Computed values

r2SCAN+rVV10 run on wurtzite AlN with Be on 4.17% of the cation sites and Hf on 4.17% of the cation sites, stress-free, one quasi-random Al44Be2Hf2N48 cell, uniform polarization reversal through the layered hexagonal structure finished: mean anion displacement relative to the cations = 1.164 Å, effective charge of an anion over its travel = -2.97 e
r2SCAN+rVV10 run on Al-doped, O-deficient Pca2_1 HfO2 with Al on 6.25% of cation sites and O vacancies on 1.56% (charge-compensating) plus 1.56% (uncompensated) of the O sites, stress-free boundary conditions, one quasirandom Hf30Al2O62 simulation cell, whole-cell polarization switching that swaps polar and spacer layers finished: mean anion displacement relative to the cations = 0.491 Å, effective charge of an anion over its travel = -1.96 e